Computed values

LDA run on ordered GeTe0.25Se0.75 [R-3m] (remark: doubtful: it includes the strain energy of another functional's geometry) finished: energy of mixing from GeTe and GeSe in the R-3m structure = 5.981 meV/atom